* hydroxylated monoclinic HfO2(-111), with 2.3 terminal OH and 2.3 bridging OH per nm², reaction MoCl5 → MoCl4* + Cl* at a full inhibitor layer of aniline (bound by aniline + OH* → C6H6N* + H2O; 4.6 per nm²), 1.31 nm² cell: optB88-vdW//r²SCAN+rVV10 (remark: not checked against measurements; from a constrained structure, not a true saddle) saddle-point energy relative to the isolated reactants 5.52 eV, transition-state energy relative to the adsorbed state 6.27 eV, shift of the transition-state energy by the inhibitor, inhibited less uninhibited surface, each at its best site 8.24 eV